## RbHf2Zr4As3Te6 (No. 12)
DFT (r2SCAN) results
plasma energy along the a direction: 3.73 eV
plasma frequency ωp along b: 3.69 eV
intraband plasma frequency for c-axis polarisation: 0.24 eV
middle plasma frequency divided by the lowest: 12.3

## bismuth antimonide (Bi2Sb) (No. 74)
r2SCAN+rVV10 results
plasma energy along the a direction: 1.69 eV
plasma frequency ωp along b: 4.14 eV
intraband plasma frequency for c-axis polarisation: 1.54 eV
ωp (maximum over directions): 4.14 eV

## Cu3In intermetallic (No. 139)
r2SCAN+rVV10 results
plasma energy along the a direction: 9.11 eV
plasma frequency ωp along b: 9.11 eV
intraband plasma frequency for c-axis polarisation: 9.71 eV
ωp (maximum over directions): 9.71 eV

## HfGeSi (No. 63)
r2SCAN+rVV10 results
plasma energy along the a direction: 4.03 eV
plasma frequency ωp along b: 2.17 eV
intraband plasma frequency for c-axis polarisation: 3.88 eV
ωp (maximum over directions): 4.03 eV

## Hg4Sb2ONF12 (F-43m)
r2SCAN+rVV10 results
plasma energy along the a direction: 2.34 eV
plasma frequency ωp along b: 2.34 eV
intraband plasma frequency for c-axis polarisation: 2.34 eV
ωp (maximum over directions): 2.34 eV

## Ba4Pt (R-3m)
r2SCAN+rVV10 results
plasma energy along the a direction: 0.89 eV
plasma frequency ωp along b: 0.89 eV
intraband plasma frequency for c-axis polarisation: 0.78 eV
ωp (maximum over directions): 0.89 eV

## bismuth tantalum selenide (BiTaSe2) (No. 187)
r2SCAN+rVV10 results
plasma energy along the a direction: 5.94 eV
plasma frequency ωp along b: 5.94 eV
intraband plasma frequency for c-axis polarisation: 1.62 eV
ωp (maximum over directions): 5.94 eV

## SbI4 (P-43m)
r2SCAN+rVV10 results
plasma energy along the a direction: 2.44 eV
plasma frequency ωp along b: 2.44 eV
intraband plasma frequency for c-axis polarisation: 2.44 eV
ωp (maximum over directions): 2.44 eV

## BaScSi (P4/nmm)
r2SCAN+rVV10 results
plasma energy along the a direction: 2.12 eV
plasma frequency ωp along b: 2.12 eV
intraband plasma frequency for c-axis polarisation: 2.04 eV
ωp (maximum over directions): 2.12 eV

## ordered CuSiAs1.5P0.5 (No. 31)
DFT (r2SCAN) results
plasma energy along the a direction: 4.10 eV
plasma frequency ωp along b: 2.88 eV
intraband plasma frequency for c-axis polarisation: 2.80 eV

## Y2Te3S2 (Cmcm)
DFT (r2SCAN) results
plasma energy along the a direction: 7.52 eV
plasma frequency ωp along b: 0.03 eV
intraband plasma frequency for c-axis polarisation: 7.67 eV

## Tl2Sb3AsO12 (P312)
r2SCAN+rVV10 results
plasma energy along the a direction: 2.25 eV
plasma frequency ωp along b: 2.25 eV
intraband plasma frequency for c-axis polarisation: 3.00 eV
ωp (maximum over directions): 3.00 eV

## Lu2PSe (No. 166)
r2SCAN+rVV10 results
plasma energy along the a direction: 5.25 eV
plasma frequency ωp along b: 5.25 eV
intraband plasma frequency for c-axis polarisation: 4.13 eV
ωp (maximum over directions): 5.25 eV

## BiSiSe2 (No. 166)
r2SCAN+rVV10 results
plasma energy along the a direction: 5.24 eV
plasma frequency ωp along b: 5.24 eV
intraband plasma frequency for c-axis polarisation: 4.23 eV
ωp (maximum over directions): 5.24 eV

## PbSiAsO6 (P312)
r2SCAN+rVV10 results
plasma energy along the a direction: 2.58 eV
plasma frequency ωp along b: 2.58 eV
intraband plasma frequency for c-axis polarisation: 3.70 eV
ωp (maximum over directions): 3.70 eV

## Ag4Sn intermetallic (No. 166)
r2SCAN+rVV10 results
plasma energy along the a direction: 8.39 eV
plasma frequency ωp along b: 8.39 eV
intraband plasma frequency for c-axis polarisation: 7.56 eV
ωp (maximum over directions): 8.39 eV

## silver telluride (Ag2Te3) (No. 166)
r2SCAN+rVV10 results
plasma energy along the a direction: 5.76 eV
plasma frequency ωp along b: 5.76 eV
intraband plasma frequency for c-axis polarisation: 5.89 eV
ωp (maximum over directions): 5.89 eV

## cesium thorium nickel phosphide (Cs2ThNi6P6) (No. 139)
DFT (r2SCAN) results
plasma energy along the a direction: 4.93 eV
plasma frequency ωp along b: 4.93 eV
intraband plasma frequency for c-axis polarisation: 0.37 eV
middle plasma frequency divided by the lowest: 13.3

## AgAuHg intermetallic (No. 156)
r2SCAN+rVV10 results
plasma energy along the a direction: 7.56 eV
plasma frequency ωp along b: 7.56 eV
intraband plasma frequency for c-axis polarisation: 7.86 eV
ωp (maximum over directions): 7.86 eV

## KBa2SrTi2Ta2O12 (No. 166)
DFT (r2SCAN) results
plasma energy along the a direction: 2.12 eV
plasma frequency ωp along b: 2.12 eV
intraband plasma frequency for c-axis polarisation: 0.34 eV

## SbO2 (No. 155)
r2SCAN+rVV10 results
plasma energy along the a direction: 1.98 eV
plasma frequency ωp along b: 1.98 eV
intraband plasma frequency for c-axis polarisation: 1.99 eV
ωp (maximum over directions): 1.99 eV

## PbTe3 (P4/mmm)
r2SCAN+rVV10 results
plasma energy along the a direction: 7.27 eV
plasma frequency ωp along b: 7.27 eV
intraband plasma frequency for c-axis polarisation: 7.32 eV
ωp (maximum over directions): 7.32 eV

## Mg2SbN (No. 194)
DFT (r2SCAN) results
plasma energy along the a direction: 7.95 eV
plasma frequency ωp along b: 7.95 eV
intraband plasma frequency for c-axis polarisation: 0.11 eV

## PbBi3 intermetallic (No. 166)
r2SCAN+rVV10 results
plasma energy along the a direction: 3.99 eV
plasma frequency ωp along b: 3.99 eV
intraband plasma frequency for c-axis polarisation: 4.22 eV
ωp (maximum over directions): 4.22 eV